Cu2HgSiSe2Te2 (Fmm2, #42), Sb_Hg center, sublattice concentration 1/4 by HSE06 -> calculated widest DOS gap near the Fermi level EF 0.547 eV, calculated gap between the highest occupied and lowest unoccupied levels 0.000 eV
InAl3As3Sb (Cm, #8), (010) facet, 8.3 Å slab by r2SCAN+D3(BJ) -> ionization potential (IP) 5.43 eV
Rb2Na2Pb4Sb3As (Cm, #8) by HSE06 -> mean atomic volume 35.8 Å³ per atom
SrMg4Zn (Pmma, #51), Cd_Mg center (next to 6 Mg, 4 Sr and 2 Zn), sublattice concentration 1/16 by vdW-DF-cx (remark: doubtful: it includes the strain energy of another functional's geometry) -> substitution energy E_sub -0.26 eV
CaCuZnAl (R3m, #160), neutral V_Cu center, 32 atoms/cell by PBEsol -> mean density of states in a window of roughly ±0.4 eV centred on EF 0.435 states/eV per atom
Y4Hf2ZrO12 (P1, #1) by r2SCANh (remark: doubtful: it includes the strain energy of another functional's geometry) -> ΔH_mix relative to Y4Zr3O12 (P-1) and Y4Hf3O12 (P-1) -1.572 meV atom⁻¹
fluorite-type PtIn2, Co_In center, sublattice concentration 1/16 by HSEsol -> mean density of states in a window of roughly ±0.4 eV centred on EF 0.334 states/eV per atom, degree of spin polarisation around EF 0.80 %, net μ_spin per cell 2.363 μ_B, largest atomic spin magnetic moment 2.226 μ_B
Mg2CuPt11Ga2 (Cm, #8), pair in the close arrangement by PBEsol -> mean density of states in a window of roughly ±0.4 eV centred on EF 0.637 states/eV per atom, E_int of the pair (< 0 for attraction) -0.187 eV
Au8CuIn2 (Immm, #71) by PBEsol -> mean density of states in a window of roughly ±0.4 eV centred on EF 0.316 states/eV per atom
Hf2ZrNbN4 (P-6m2, #187) by HISS -> mean density of states in a window of roughly ±0.2 eV centred on EF 0.311 states/eV per atom
ZrPd14In (P4/mmm, #123), neutral Zr_Pd center (site 2 of 5), vs. pure elements, 32 atoms/cell by LDA (remark: doubtful: it includes the strain energy of another functional's geometry) -> ΔEf -3.60 eV
Pd3NiGa4 (R3), Zn substituting for Ga (next to 6 Ga, 1 Ni and 6 Pd), 6.25% Zn by HSE06 -> mean density of states in a window of roughly ±0.4 eV centred on EF 0.284 states/eV per atom
CaB2C2 (I4/mcm), (100) surface, 10.7 Å film by HSE12 -> calculated smallest direct gap 2.498 eV
Y4N2Br3Cl3 (Cm, #8) by SevenNet-l3i5+D3(BJ) (machine-learned potential) -> mean atomic volume 23.9 Å³ per atom
TaNbFe2B2 (Amm2, #38) by v2-sregTM -> mean density of states in a window of roughly ±0.4 eV centred on EF 0.382 states/eV per atom, degree of spin polarisation around EF -8.53 %, largest atomic spin magnetic moment 2.280 μ_B
HfZrZn4 (Immm, #71), (100) facet, 8.5 Å slab by LDA -> mean density of states in a window of roughly ±0.2 eV centred on EF 1.123 states/eV per atom
AuBi2Sb (R-3m, #166), neutral V_Bi center, vs. pure elements, 28 atoms/cell by optB86b-vdW (remark: doubtful: it includes the strain energy of another functional's geometry) -> ΔEf 1.37 eV
Mn2FeAl3 (P4/mmm, #123), (110) facet, 8.0 Å slab by PBEsol -> net spin moment 0.99 μB/atom
Ta5NbC6 (P-3m1), neutral Ta vacancy (site 2 of 3), 48-atom cell by r2SCAN+SOC -> mean density of states in a window of roughly ±0.4 eV centred on EF 0.290 states/eV per atom
YNiP (P63/mmc, #194), neutral P_Ni center, vs. pure elements, 36 atoms/cell by HSE06 (remark: doubtful: it includes the strain energy of another functional's geometry) -> ΔEf 1.52 eV
Sr2NiCuP2 (P-6m2, #187) by r2SCAN -> lattice parameter along the a axis 3.990 Å, lattice parameter c 8.812 Å, D_calc 4.913 g/cc, average nearest-neighbor distance ⟨dNN⟩ 2.589 Å, shortest interatomic distance 2.304 Å
HfCoSi (Pnma, #62), (001) facet, 10.5 Å slab by HSE06 -> calculated Eg 0.00 eV
SrFeN2 (P21/c, #14), (110) facet, 8.8 Å slab by PBEsol -> specific surface energy 0.96 J/m2
K2CdSnS4 (C2), I substituting for S (site 2 of 2), 25% I by PBEsol (remark: doubtful: the moment doesn't fit the electron count, so bands are partly filled on this k-mesh) -> calculated widest DOS gap near the Fermi level EF 1.084 eV, calculated gap between the highest occupied and lowest unoccupied levels 0.000 eV [measured: undoped K2CdSnS4 (monoclinic): band gap 2.2 eV]
HgBiAs (P3m1, #156), (11-20) facet, 4.1 Å slab by PBEsol -> ionization potential (IP) 4.28 eV
SnAsTe3 (R3m) by LDA -> calculated Eg 0.00 eV
cubic quadruple perovskite CaMn7O12 by PBEsol (remark: not the ground state) -> mean density of states in a window of roughly ±0.4 eV centred on EF 0.354 states/eV per atom, degree of spin polarisation around EF -0.87 %, largest atomic spin magnetic moment 3.418 μ_B
Ba2RhNi2 (R-3m, #166), (11-20) facet, 8.5 Å slab by v2-sregTM -> E_vac − EF 2.54 eV
Ag3NO3Se (R3c, #161), Sb_Ag center, sublattice concentration 1/12 by HSE06 -> calculated gap between the highest occupied and lowest unoccupied levels 1.174 eV
Fe2Pt3Al (Cmmm, #65), neutral V_Al center, vs. pure elements, 36 atoms/cell by PET-OMat-S (machine-learned potential) -> ΔEf 2.12 eV
Cd4MnS5 (I-4), P substituting for S (next to 3 Cd and 1 Mn), 1 in 15 by r2SCAN -> net μ_spin per cell 14 μ_B, largest atomic spin magnetic moment 4.345 μ_B
Ag2GaAl6 (C2/m, #12), (100) facet, 12.7 Å slab by r2SCAN-L (remark: doubtful: it includes the strain energy of another functional's geometry) -> specific surface energy 0.92 J/m2